compound, space group, functional, remark, formation energy [eV/atom], observed
AgCaCu, Imma, r2SCAN meta-GGA, -, -0.13, -
Ge4SnS3Se2, Imm2, HSE06 hybrid DFT, -, -0.18, -
AgMo4TaW2, P4/mmm, HSE06 hybrid DFT, doubtful: it includes the strain energy of another functional's geometry, 0.27, -
CaLaNiRu, Amm2, PET-OMat-S (machine-learned potential), -, -0.11, -
CdN2W, P63/mmc, DFT-LDA, doubtful: it includes the strain energy of another functional's geometry, -0.64, -
Ag3FS, R3, SevenNet-0 (machine-learned potential), -, -0.42, -
Ce2Rh, R-3m, TM, -, -0.29, -
beta-dialuminium titanium pentaoxide, Cmcm, HSE06 hybrid DFT, -, -3.16, formation enthalpy = -629.9 kcal/mol (298 K)
CsTlBa2Br6, R3, WC, -, -2.07, -
AlInS3, C2/m, DFT-LDA, doubtful: it includes the strain energy of another functional's geometry, -0.83, -
IrNi2Zn3Zr3, P-62m, GGA-PBEsol, -, -0.48, -
InGaAl2SbAs3, Cm, GGA-PBEsol, -, -0.10, -
AsLi2Na, Fm-3m, r2SCAN meta-GGA, -, -0.74, -
Mg6Se2TeS3, P1, GGA-PBEsol, -, -1.23, -
F3S2SeY3, R32, SevenNet-l3i5 (machine-learned potential), -, -2.92, -
AlCuHfIr, F-43m, HSE06 hybrid DFT, -, -0.75, -
Hg5S2Se3, Imm2, PBEsol+D3, -, -0.26, -
BaBiFMg, P4/nmm, GGA-PBEsol, -, -1.91, -
Al5InSb6, C222, GGA-PBEsol, -, -0.11, -
GaAlBAs3, Imm2, RPA@r2SCAN, -, -0.24, -
N6RuTa3V2, P-6, r2SCAN meta-GGA, -, -0.82, -
La2ScY, I-4m2, HSE06 hybrid DFT, -, 0.09, -
Ca3Cl3P, Cmmm, WC, -, -2.18, -
Au3CdMg2Zn2, Immm, r2SCAN meta-GGA, -, -0.34, -